DFT results

Task: estimate the r²SCAN result for orthorhombic TbCoSi₂ (Cmcm, no. 63).
Answer: elastic constant (C11) 203 GPa, elastic constant (C12) 90.9 GPa, elastic constant (C13) 69.3 GPa, elastic constant (C22) 233 GPa, elastic constant (C23) 112 GPa and elastic constant (C33) 237 GPa

Task: estimate the r²SCAN result for orthorhombic Ba₃MgIn (Cmcm, no. 63).
Answer: colour CIELAB (L*) 81, colour CIELAB (a*) -11, colour CIELAB (b*) 6 and colour CIELAB (C*) 12